Simulation summary

crystal	system	functional	remark	kB T² d ln k/dT for the reaction from the adsorbed state at 250 °C [eV]	log10(k/s⁻¹) from the adsorbed state at 250 °C	log10 of the reverse rate constant in s⁻¹ at 250 °C	log10 of the reactive sticking coefficient at 250 °C
amorphous SiO2 with 4.1 OH per nm²	reaction [C2H2O2]H* + RuO4 → [C2H2O2]ORuO2(OH)* at a full inhibitor layer of acetic acid (bound by AcOH + OH* → C2H3O2* + H2O; 3.4 per nm²), 1.45 nm² cell, gas at 10 Pa	transition-state theory on rev-vdW-DF2//r2SCAN+rVV10	not checked against measurements; one patch of a glass that a learned potential made; the slab has a lower form; with estimated vibrations	1.25	-0.8	-3.2	-13.0